Calculated properties

Crystal; Case; Theory; Remark; Result
F on O's site in amorphous In-Ga-Zn oxide (In:Ga:Zn = 3:1:2); at an O site originally bonded to Zn at 1.93 Å, Zn at 1.94 Å, In at 2.05 Å; DFT-r2SCAN; "a learned potential made the glass; not checked against measurements; one site in one model"; "reaction energy of filling the O vacancy (negative if favourable) (from ½F2, charge 0 when empty and +1 when filled, Fermi level at the conduction band minimum) -4.67 eV; reaction energy of filling the O vacancy (negative if favourable) (from ½F2, charge +2 when empty and +1 when filled, Fermi level at the conduction band minimum) -4.63 eV"
wurtzite GaN with 8.33% Y on the cation sublattice; no applied stress, one SQS realization with cell contents Ga44Y4N48; DFT-PBEsol; not checked against measurements; "lattice constant a 3.236 Å; lattice constant c 5.218 Å"
gas-phase ligand-exchange reaction SiH2I2 + Zn(C2H5)2 → SiHI2CH2CH3 + ZnH(C2H5); -; ωB97X-D3(BJ); -; "Si-H distance (reacting bond in the first reactant) 1.48 Å; Si-H Mayer bond order (reacting bond in the first reactant) 0.94; Hirshfeld charge on the Si in the first reactant 0.24 e; Zn-C distance (reacting bond in the second reactant) 1.96 Å; Zn-C Mayer bond order (reacting bond in the second reactant) 0.97; Hirshfeld charge on the Zn in the second reactant 0.48 e"
the aqueous cleavage of the Si-N bond of SiH3-NHSiH3 (a cluster model of hydrogen-rich nitride or polysilazane) by HF2⁻; 3 further explicit waters, etchant at 1 mol/L, associative path; ωB97M-V/SMD//B3LYP-D4; this method missed its lab check; "electronic energy of the reactant complex relative to the separated reactants -27.7 kJ/mol; electronic energy of the first transition state relative to the separated reactants (Si-F forms and H transfer) -3.8 kJ/mol; electronic energy of the intermediate relative to the separated reactants (adduct) -72.0 kJ/mol; electronic energy of the product complex relative to the separated reactants -92.7 kJ/mol"